First-principles data

Crystal & Space group & Functional & Remark & Energy of mixing from Cd3Hg4STe6 and Zn3Hg4STe6 in the Cm structure [meV/atom] \\
\hline
ZnCd2Hg4STe6 & Cm & HSEsol & doubtful: it includes the strain energy of another functional's geometry & -2.154 \\
Zn$_2$CdHg$_4$STe$_6$ & Cm, #8 & r2SCAN & - & 6.177 \\